| Formula | Case | Functional | Remark | ⁶⁹Ga A-tensor eigenvalue of least magnitude [MHz] | ⁶⁹Ga A-tensor eigenvalue of intermediate magnitude [MHz] | ⁶⁹Ga A-tensor eigenvalue of largest magnitude [MHz] |
|---|---|---|---|---|---|---|
| α-GaN | P replacing N neighboring P replacing N (P_{N}–P_{N}), charge +1, spin 1/2, about Cs symmetry, nucleus: Ga with 3 N at 1.92 to 1.93 Å and 1 P at 2.24 Å, 2.24 Å from the atom with the most spin, mean of 2 alike | hybrid DFT (HSE06) | this charge is never the stable one; the isotropic part lacks core polarization | -24.1 | -25.3 | -28.2 |